Simulation summary

* Si–Ge bond oxidation in Si(GeH$_{3}$)(OH)$_{2}$-GeH$_{3}$ (SiGe model cluster) by aqueous HO$_{2}$⁻, 4 further explicit waters, etchant at 1 mol/L, multistep oxidation: ωB97M-V/SMD//B3LYP-D4 (remark: this method missed its lab check; the change with temperature is unreliable; ωB97M-V's barriers for Ge and SiGe are far above those from measured etch rates) Gibbs energy barrier at 80 °C (largest rise from the reactants or any minimum reached first) 35.8 kJ/mol, log10 of the Eyring rate per bond in s⁻¹ (80 °C, 1 mol/L of etchant) 7.6
* the reaction SiH2I2* → SiHI2* + H* on Si-terminated PtSi(011) (axes b < a < c) precovered with 15.8 Si per nm², 1.58 nm² cell: harmonic transition-state theory on r2SCAN+rVV10//rev-vdW-DF2 (remark: the same calculation in rev-vdW-DF2 missed its lab check on clean surfaces' barriers; the search may have missed a lower arrangement of the layer) log10 of the forward rate constant in s⁻¹ (200 °C) 7.9, log10 of the forward rate constant in s⁻¹ (300 °C) 8.7, log10 of the forward rate constant in s⁻¹ (400 °C) 9.3, log10 of the reaction probability per collision from the gas (300 °C) -3.0
* C diffusion along the Σ17 (410)[001] symmetric tilt grain boundary in fcc Ag: DFT (PBEsol) (remark: the same calculation in r2SCAN missed its lab check) migration barrier of the interstitial C (along [001]) 0.37 eV, migration barrier of the interstitial C (along [1-40]) 1.04 eV
* monoclinic ZrO2 (space group P21/c), W on Zr's site, charge +1, spin 1/2, about C1 symmetry, nucleus: Zr with 7 O at 2.05 to 2.27 Å, 3.44 Å from the atom with the most spin: PBEsol on HSE06 geometries net spin on the atom (in its Voronoi cell) 0.011 electrons
* a-La$_{2}$Si$_{2}$O$_{7}$, reaction Si-O + NH3 → Si-NH2 + H-O of one molecule with one Si-O bond, at one 1.71 Å bond picked as typical, with the attacked Si bonded to 4 O, and the leaving O to 2 Si and 1 La at angles of 88° and 127° to the bond, with the molecule beside it, before it reacts: r2SCAN+rVV10 (remark: a learned potential made the glass; other bonds change too) distance from the attacked Si to the leaving O 1.70 Å, distance from the attacked Si to the molecule's N 3.43 Å, distance from the molecule's N to the transferred H 1.02 Å, distance from the leaving O to the transferred H 2.28 Å
* thermal ALD of Mo2N on Mo/N-terminated β-Mo2N(001) from MoOCl4, then (CH3)2NNH2, doses: 10 Pa for 2 s then 100 Pa for 10 s, with 5 s purges: a mean-field microkinetic model on r2SCAN+rVV10//rev-vdW-DF2 (worse than guessing on published processes) (remark: this model missed its lab check; the model lacks some of a nitride's states, so a lack of growth may be false; no growth of Mo2N, with solid MoCl2 favoured; that may be false, as this functional puts deposition too far uphill) net Mo growth per cycle (100 °C) 0.00 atoms/nm², net N growth per cycle (100 °C) 0.00 atoms/nm², net Mo growth per cycle (200 °C) 0.00 atoms/nm², net N growth per cycle (200 °C) 0.00 atoms/nm²
* wurtzite BeO (space group P63mc), Fe on Be's site: DD-RSH-CAM distance from the Fe atom to its nearest neighbour, O (charge +3) 1.84 Å, displacement of the Fe atom from the lattice site (charge +3) 0.03 Å, distance from the Fe atom to its nearest neighbour, O (charge +1) 1.83 Å, displacement of the Fe atom from the lattice site (charge +1) 0.05 Å, distance from the Fe atom to its nearest neighbour, O (charge 0) 1.90 Å, displacement of the Fe atom from the lattice site (charge 0) 0.05 Å
* first intermediate in the aqueous cleavage of the Si-F bond of Si(SiH3)3-F (a cluster model of silicon after a halogen's etch) by water, 2 further explicit waters, in pure water, associative path; at this point: adduct: B3LYP-D4/C-PCM Si-F distance (bond to the leaving group) 1.762 Å, Si-O distance (new bond) 1.805 Å, angle between the new bond and the bond to the leaving group 82 degrees